Simulation summary

Task: estimate the PBEsol+U+V (U and V by linear response) result for FeZrF6 (P-1, No. 2).
Answer: largest magnetic moment on any atom calculated with PBEsol+U+V 3.45 μB